SrSO$_{2}$ in Aea2, no. 41 by LDA (remark: doubtful: it includes the strain energy of another functional's geometry) -> heat of formation -2.2 eV atom⁻¹
Sr2Ga2Ge in C2/m by r2SCAN -> heat of formation -0.6 eV atom⁻¹
La$_{8}$Sb$_{3}$As$_{2}$S$_{3}$ in C2/m, no. 12 by HSE06 -> heat of formation -1.9 eV atom⁻¹
ZnMg$_{3}$Cu$_{4}$Au in Fmm2, no. 42 by PBEsol -> heat of formation -0.1 eV atom⁻¹
PdCs$_{2}$H$_{4}$ in P4$_{2}$/mnm, no. 136 by HSE06 (remark: doubtful: it includes the strain energy of another functional's geometry) -> heat of formation -0.4 eV atom⁻¹
SrHOI in C2/m by vdW-DF-cx -> heat of formation -2.2 eV atom⁻¹
BiKTe$_{2}$ in R$\bar{3}$m, no. 166 by PET-OMat-S (machine-learned potential) -> heat of formation -0.6 eV atom⁻¹
PbSe2 in I4/mcm by MACE-MPA-0 (machine-learned potential) -> heat of formation -0.3 eV atom⁻¹
Zr2TaSe6 in R-3 by MS-B86bl (remark: doubtful: it includes the strain energy of another functional's geometry) -> heat of formation -1.1 eV atom⁻¹
ZnAgNiLa$_{2}$ in P2$_{1}$/m, no. 11 by HSE06 -> heat of formation -0.3 eV atom⁻¹
Sn$_{2}$Si$_{5}$GeC$_{2}$ in Cm, no. 8 by r2SCAN -> heat of formation 0.4 eV atom⁻¹
MgPd2 in Pnma by r2SCAN+SOC (remark: doubtful: it includes the strain energy of another functional's geometry) -> heat of formation -0.6 eV atom⁻¹